With LDA, we obtain for cubic Cr1 Mo3 in #223 a density of states within about 0.2 eV of the Fermi energy of 0.655 states/eV per atom.

With HSE06, we obtain for hexagonal Ag1 K3 Te1 in #176 a computed E_gap of 0.0 eV.

Calculations on hexagonal Cu1 In1 in #194 (at p = 10 GPa) with LDA (remark: without LO-TO splitting) yield a highest Γ-point phonon frequency of 301 cm⁻¹.

Calculations on orthorhombic Si3 Sn1 in #59 (uniaxial [010] strain of -4.5%, laterally clamped) with r²SCAN yield an E(ε) − E(0) of 25.02 meV atom⁻¹ and a uniaxial normal stress (compression negative) of -7.869 GPa.

Calculations on tetragonal Au1 Pd1 Sn4 in #123 with HSE06 yield a cell volume per atom of 24 A^3/atom.

With HSE06, we obtain for tetragonal Mg1 Te2 Zn1 in #122 a computed E_gap of 2.7 eV.

With mTASK, we obtain for rhombohedral Hg1 O6 Sn2 Zn1 in #146 (in the ZnHgPb2O6 lattice) a computed E_gap of 1.1 eV.

Calculations on Al4NP2Sb in P-4m2 with AM05 yield a cell volume per atom of 19 A^3/atom.

With HSE03, we obtain for hexagonal Ag1 In1 in #194 a computed E_gap of 0.0 eV.

Calculations on monoclinic Mg1 Pb1 S4 Sn1 Zn1 in #10 with HSE06 yield a computed min. direct gap of 0.769 eV.

Calculations on orthorhombic As1 In5 N1 P3 in #44 with GFN1-xTB (tight binding) (remark: without LO-TO splitting) yield a highest Γ-point phonon frequency of 386 cm⁻¹.

With PBEsol, we obtain for trigonal Cd2 S2 Te1 Zn1 in #156 (remark: without LO-TO splitting) a highest Γ-point phonon frequency of 296 cm⁻¹.